Calculated properties

According to r2SCAN meta-GGA, Y3ScIr8 (space group R3m) has a volume of 17.6 Å³/atom.
At the r2SCAN meta-GGA level, KCuPdO2 (space group Imma) shows a volume of 16.8 Å³/atom.
At the r2SCAN+rVV10 level, SrCa2ZnN (space group P4/mmm) shows a volume of 24.7 Å³/atom.
According to r2SCAN meta-GGA, Sr4Ca3Pt2 (space group C2/m) has a volume of 37.4 Å³/atom.